Calculated properties

Formula	Space group	System	Functional	net μ_spin per cell [μ_B]
Rb2NaMnH6	No. 164	neutral rubidium monovacancy (VRb), 60-atom host supercell	r2SCAN meta-GGA	13